Simulation summary

the gas-phase reaction GeH3Ph → GeH2 + C6H6 | ωB97M-V//PBE0-D3(BJ) (remark: not checked against measurements) | ΔGr at 700 K and 1 bar: 32 kJ mol⁻¹
gas-phase reaction Hf(nPr)(OMe)3 → Hf(OMe)3 + nPr | ωB97M-V//PBE0-D3(BJ) (remark: not checked against measurements) | ΔGr at 700 K and 1 bar: 162 kJ mol⁻¹